Calculated properties

O1 Zn1, vacancy–nitrogen complex (VO–NO), charge +2, Cs symmetry by RPBE at r2SCAN's lattice => mean distance from N to 2 Zn neighbours (for the defect's N) 1.891 Å